DFT results

β-Si3N4(0001) with 6.0 NH2 and 6.0 NH per nm², after 4.0 exchanges per nm² of NH2 for F, one impact of a neutral 50 eV Ar atom, incident along the normal, aimed at a point 0.1 Å from the highest Si atom, on a line that passes 0.54 Å from H 0.8 Å above the top and 0.95 Å from N at the top, slab at 0 K, at the moment of the greatest force on the projectile by r2SCAN+rVV10 on r2SCAN geometries (remark: not checked against measurements; one trajectory, not a mean) => potential energy (relative to the slab at rest and the projectile far away) 22.58 eV
dimerized Si(100) (2×1) with a single Br chemisorbed on every dimer atom, one impact of a neutral 50 eV Ar atom, incident at 30° from the normal, on a line that passes 1.73 Å from Br 2.1 Å above the top and 1.54 Å from Si 1.2 Å below the top, slab at 0 K, at the moment of the greatest force on the projectile by RPBE on r2SCAN geometries (remark: not checked against measurements; one trajectory, not a mean) => potential energy (relative to the slab at rest and the projectile far away) 23.82 eV